DFT results

Task: estimate the LDA result for a 2D form of Ni3GeTe2 (two monolayers stacked with a 180° twist, tellurium above germanium).
Answer: density of electronic states g(E) within roughly 0.2 eV on either side of the Fermi level 0.584 states/eV per atom and bilayer E_bind per unit area 0.396 J m-2

Task: estimate the r²SCAN+rVV10 result for a sheet of Ni2SnTe2 (two layers, turned 180°, Te over Te).
Answer: density of electronic states g(E) within roughly 0.2 eV on either side of the Fermi level 0.604 states/eV per atom

Q: What does LDA give for a 2D form of SnAsSe3 (bilayer, 180° twist, Se above subsurface Se)?
A: The density of electronic states g(E) within roughly 0.2 eV on either side of the Fermi level is 0.527 states/eV per atom.

Task: estimate the rVV10 result for a 2D form of TaSe2 (180°-twisted bilayer, Se-on-Se stacking).
Answer: density of electronic states g(E) within roughly 0.2 eV on either side of the Fermi level 0.589 states/eV per atom and bilayer E_bind per unit area 0.337 J m-2

Task: estimate the LDA (VWN) result for a 2D form of Ta2CSeTe.
Answer: density of electronic states g(E) within roughly 0.2 eV on either side of the Fermi level 0.193 states/eV per atom